Calculated properties

Formula	System	Functional	Remark	Lower bound on the uptake rate on W(110) relative to that on Si3N4 at 150 °C, as log10	Lower bound on the uptake rate on W(110) relative to that on Si3N4 at 250 °C, as log10	Lower bound on the uptake rate on W(110) relative to that on Si3N4 at 350 °C, as log10	Orders of magnitude by which uptake on W(110) is faster than on Si3N4 at 150 °C, upper limit	Orders of magnitude by which uptake on W(110) is faster than on Si3N4 at 250 °C, upper limit	Orders of magnitude by which uptake on W(110) is faster than on Si3N4 at 350 °C, upper limit
bare W(110) versus amorphous Si3N4 with 4.3 NH2 and 4.3 NH per nm²	initial uptake of dicarbonyl(methylcyclopentadienyl)(nitrosyl)molybdenum after the inhibitor acetic acid (100 Pa; a layer with a one-molecule gap in each cell wherever it stays), precursor pressure of 10 Pa	transition-state theory on r²SCAN+rVV10 (no better than guessing on published processes)	this method missed its lab check on sticking probabilities; first steps on ideal surfaces, not a film's selectivity; one patch of a glass that a learned potential made; the limits are for a further step that takes 1 s or no time; the slab has a lower form; this approach missed its lab check on selectivity; uptake on W(110) is rough	-15.1	-13.0	-11.6	-7.0	-6.5	-6.1